Simulation summary

La2YSb3 (space group Immm) / r2SCAN+rVV10 / intensity reflection coefficient at 450 nm: 38 % / intensity reflection coefficient at 550 nm: 38 % / intensity reflection coefficient at 633 nm: 37 % / intensity reflection coefficient at 650 nm: 37 %
monoclinic NaNpCl$_5$ (sodium neptunium chloride) (space group C2/c, No. 15) / r2SCAN+rVV10 / hole mass 20° off the bc-plane normal: 9.5 mₑ / hole effective mass along b: 13 mₑ
monoclinic YSc$_2$HfP$_4$ (yttrium scandium hafnium phosphide) (space group P2/m, No. 10) / r2SCAN / real relative permittivity (n² − k²) at 633 nm: 8.8 / imaginary part of the relative permittivity at 633 nm: 9.0
monoclinic La$_4$RhIrAu$_2$ intermetallic (space group P2/m, No. 10) / r2SCAN / Ir 5d orbital occupancy per atom: 8.1 / centre of gravity of the occupied Ir 5d states with respect to the Fermi energy: -2.54 eV / Au 5d orbital occupancy per atom: 9.6 / centre of gravity of the occupied Au 5d states with respect to the Fermi energy: -4.94 eV
tetragonal SrCuGaGe$_2$ (strontium copper gallium germanide) (space group I$\bar{4}$m2, No. 119) / r2SCAN / Sr 4d projected DOS at the Fermi level (states/eV per Sr atom): 0.12 / Cu 3d projected DOS at the Fermi level (states/eV per Cu atom): 0.070 / Ga 4s projected DOS at the Fermi level (states/eV per Ga atom): 0.085 / Ga 4p projected DOS at the Fermi level (states/eV per Ga atom): 0.082 / Ge 4s projected DOS at the Fermi level (states/eV per Ge atom): 0.027 / Ge 4p projected DOS at the Fermi level (states/eV per Ge atom): 0.19
orthorhombic Y$_3$InC$_3$ (yttrium indium carbide) (space group Pmma, No. 51) / r2SCAN / color coordinate L*: 67 / a* coordinate in CIELAB color space: 3 / color parameter b*: -2 / metric chroma C*$_{ab}$: 4
orthorhombic Y$_5$Ga$_2$Si$_2$ (yttrium gallium silicide) (space group Cmce, No. 64) / r2SCAN / plasma frequency ω$_p$: 2.14 eV / Fermi velocity v$_F$ (rms): 2.32 ×10⁵ m/s / ρλ: 27.2 ×10⁻¹⁶ Ω m² / lowest plasma frequency ω$_p$: 1.95 eV / ħω_p (max): 2.25 eV / resistivity–mean free path product along the best axis: 24.4 ×10⁻¹⁶ Ω m²
triclinic C$_{18}$H$_{16}$O$_5$ (space group P$\bar{1}$, No. 2) / r2SCAN+rVV10 shifted to the HSE06 gap / principal refractive index at 589 nm (axis inclined 13° to c): 1.60 / refractive index at 589 nm for light polarized almost perpendicular to the bc plane: 1.88 / refractive index at 589 nm in a direction 16° from the b axis: 2.10